According to RPBE, the (0001) surface of Ca5Pd3Sb2 (R-3m) has a RPBE ΔE_ads(*H) of -0.37 eV.